Simulation summary

- Sr2GeO4 (P21/m), at 6 GPa: HSE06+BSE refractive index at 589 nm with excitons 1.904
- Mg₂SnSiO₆ (C2/m, #12): HSE06+BSE refractive index at 589 nm with excitons 1.907
- MgAl₂GeN₄ (I4̄2m, #121): G0W0+BSE refractive index at 589 nm with excitons 2.158
- Sr4ZnO5 (I4), on the lattice of Ca4ZnO5: HSE06+BSE refractive index at 589 nm with excitons 1.994